gaseous [In(NH2)]2
functional: PBE0-D3(BJ)
r_min(In–N), centre to ligand: 2.322 Å
max. In-N bond length (central atom to ligand): 2.325 Å
central In atomic charge from intrinsic atomic orbitals: 0.37 e
net atomic charge of the central indium atom by Bader partitioning: 0.61 e
intramolecular distance between the two central atoms: 3.534 Å

gaseous [In(NHMe)3]2
functional: PBE0-D3(BJ)
r_min(In–N), centre to ligand: 2.044 Å
max. In-N bond length (central atom to ligand): 2.227 Å
central In atomic charge from intrinsic atomic orbitals: 1.08 e
net atomic charge of the central indium atom by Bader partitioning: 1.65 e
intramolecular distance between the two central atoms: 3.268 Å